compound, space group, system, method, remark, surface formation energy [J m⁻²]
TaNbSn, I4mm, "(100) surface, 7.0 Å film", DFT (PBEsol), -, 2.35
hexagonal Sc2ZrO(10-10), P63/mmc, 13.6 Å slab, HSE06 hybrid DFT, doubtful: it includes the strain energy of another functional's geometry, 1.66
WRh3, P63/mmc, "(10-11) surface, 15.9 Å film", DFT (PBEsol), -, 3.27
rhombohedral Ge2Si7C(11-20), R3m, 3.7 Å slab, HSE06 hybrid DFT, doubtful: it includes the strain energy of another functional's geometry, 0.88
trigonal Sr2CaAg3(11-20), P-3m1, 8.0 Å slab, PET-OMAD-S (machine-learned potential), -, 0.50
tetragonal La2SbTe3(100), P4/nmm, 6.6 Å slab, DFT (PBEsol), -, 0.90
tetragonal TaRh2Al(110), P4/mmm, 8.1 Å slab, r²SCAN+SOC, -, 2.57
monoclinic Cu2ZrTe3(001), C2/m, 21.4 Å slab, DFT-LDA, doubtful: it includes the strain energy of another functional's geometry, 0.42
monoclinic LaIn3Bi2(001), C2/c, 9.2 Å slab, HSE06 hybrid DFT, doubtful: it includes the strain energy of another functional's geometry, 0.28
HfPt7, I4/mmm, "(100) surface, 7.9 Å film", PET-OMat-S (machine-learned potential), -, 1.99
WTiSiGe3, C2, "(100) surface, 10.5 Å film", PET-MAD-S 1.6 (machine-learned potential), -, 1.48
Mg2In3, R-3m, "(10-11) surface, 11.5 Å film", HISS, doubtful: it includes the strain energy of another functional's geometry, 0.61
rhombohedral ordered GaP0.2As0.6Sb0.2(11-20), R3m, 6.1 Å slab, HISS, doubtful: it includes the strain energy of another functional's geometry, 0.75
monoclinic Ru3Co2Ni2(010), Cm, 3.9 Å slab, DFT (PBEsol), -, 2.98
rhombohedral ordered Cd0.6Zn0.4Se0.2Te0.8(11-20), R3m, 8.8 Å slab, r2SCAN meta-GGA, -, 0.26
monoclinic V3PtN(100), C2/m, 13.2 Å slab, HSE06 hybrid DFT, doubtful: it includes the strain energy of another functional's geometry, 2.71